First-principles data

CoNi3Si4Ta4 (Pmm2) by vdW-DF-C09 (remark: doubtful: it includes the strain energy of another functional's geometry) => formation energy from the elements -0.26 eV/atom
Al8Ir (I4/mmm) by HSE06 => formation energy from the elements -0.25 eV/atom